{"compound": "La5Zn2Sb (lanthanum zinc antimonide)", "space_group": "I4/mcm", "method": "r2SCAN", "modulus of the antimony nuclear quadrupole coupling e²Qq/h [MHz]": 184, "highest-frequency Sb NQR line [MHz]": 55.1}
{"compound": "Be(NO3)2·4H2O", "space_group": "I-42d", "method": "r2SCAN+rVV10 shifted to the HSE06 gap", "direct absorption onset at α = 1 μm⁻¹ [eV]": 5.94, "theoretical offset of the absorption onset above the band gap [eV]": 0.26, "direct absorption onset at α = 10 μm⁻¹ [eV]": 6.89, "absorption coefficient at 589 nm from direct transitions [per μm]": 0.00, "photovoltaic efficiency limit of a 0.5 μm film from direct optical transitions [%]": 0.0}
{"compound": "TaTe2Cl2", "space_group": "C2/m", "method": "r2SCAN+rVV10", "density of states effective mass of holes [m_0]": 3.1, "N_V (300 K) [cm⁻³]": 1.4e+20, "energy separation between the two highest valence bands [eV]": 0.74}
{"compound": "SiH4Te", "space_group": "Amm2", "method": "r2SCAN+rVV10", "average volume per atom [Å³ per atom]": 18}
{"compound": "Fe3P", "space_group": "I-4", "method": "r2SCAN", "C11 [GPa]": 245, "C12 [GPa]": 175, "C13 [GPa]": 120, "C33 [GPa]": 286, "C44 [GPa]": 83.7, "C66 [GPa]": 109}
{"compound": "Y2IrO6", "space_group": "P21/c", "method": "r2SCAN", "electron m* at 3° relative to the a axis [m_0]": 1.5, "electron effective mass m_e* along the b direction [m_0]": 7.3, "conduction-band effective mass at 3° from the normal to the (001) plane [m_0]": 9.4}
{"compound": "ordered ScSb0.5P0.5", "space_group": "P6_3/mmc", "method": "r2SCAN", "shear elastic modulus [GPa]": 51.4, "Young's modulus (Y) [GPa]": 128, "Poisson's ratio": 0.25, "density [g/cm^3]": 4.58, "bulk modulus of elasticity [GPa]": 84.5, "universal anisotropy index (5G_V/G_R + K_V/K_R − 6)": 0.47}
{"compound": "Y-Mg-Pt-Au compound Y3Mg3PtAu2", "space_group": "P-62m", "method": "r2SCAN", "shear elastic modulus [GPa]": 22.1, "Young's modulus (Y) [GPa]": 60.6, "Poisson's ratio": 0.37, "density [g/cm^3]": 7.71, "bulk modulus of elasticity [GPa]": 80.6, "universal anisotropy index (5G_V/G_R + K_V/K_R − 6)": 1.0}